Computed values

1. monoclinic tungsten diphosphide in C2/m: GGA-PBE average DOS within approximately ±0.2 eV of the Fermi level 0.270 states/eV per atom
2. orthorhombic WTiO4 in Cmmm: LDA average DOS within approximately ±0.2 eV of the Fermi level 0.617 states/eV per atom
3. trigonal PbSi3Ge4 in P3m1: LDA average DOS within approximately ±0.2 eV of the Fermi level 0.152 states/eV per atom
4. rhombohedral ordered Cs0.5Na0.5F in R-3m, (0001) in-plane biaxial strain of +1.5%: r²SCAN (remark: doubtful) hole effective mass (harmonic mean over directions) 2.928 m0